Simulation summary

GdFe4P12 [Im-3], 155Gd Mössbauer spectrum; r2SCAN meta-GGA; Gd IS (vs. SmPd₃ source) 0.67 mm/s; signed quadrupole coupling constant (QCC) of Gd 0.00 mm/s
hexagonal GdMgGa [P6̄2m]; r2SCAN meta-GGA; mean Gd Bader volume 21.1 Å3; mean Mg Bader volume 8.2 Å3; mean Ga Bader volume 39.6 Å3